Computed values

Task: estimate the PBEsol (partly with r²SCAN force constants) + T-matrix result for As on Zn's site in ZnInGaO4 (R3m) (ordered model, charge +3) (remark: not checked against measurements; the defect's scattering is probably a little low; a charged defect's resonance can depend on the cell's size; the real, disordered material conducts heat much less well).
Answer: f<sub>res</sub>,min from the phonon scattering phase shifts, sharp or broad resonance 2.3 THz

Task: estimate the optB86b-vdW on r²SCAN geometries result for Pd on P's site in MoP (P-6m2) (remark: not checked against measurements).
Answer: heat of solution of palladium (references: bulk Pd and bulk P) 3.09 eV

Task: estimate the r²SCAN+rVV10 result for the reaction O-H* + V(NEtMe)4 → O-V(NEtMe)3* + HNEtMe (first ligand exchange) on hydroxylated α-cristobalite SiO<sub>2</sub>(101) with 4.9 single silanols per nm² (1.63 nm² cell) (remark: not checked against measurements).
Answer: adsorption energy prior to reaction, negative for binding -1.07 eV and energy of reaction from isolated reactants to isolated products, at the best site identified -1.45 eV

Q: What does HSE06 on r²SCAN geometries give for an O atom (bonded to 1 Ga and 3 Zn; 2.92 Å from the defect) at an O vacancy holding two H (charge 0; as two H on metals; the missing O was bonded to 2 Ga and 2 Zn; nearest metals Zn at 1.9 Å, Ga at 2.0 Å, Ga at 2.1 Å, Zn at 2.4 Å and Zn at 3.4 Å) in amorphous phase of In-Ga-Zn-O with 1:3:2 cation stoichiometry (remark: such values missed their lab check; a learned potential made the glass)?
A: The C_Q(¹⁷O) is 3.53 MHz.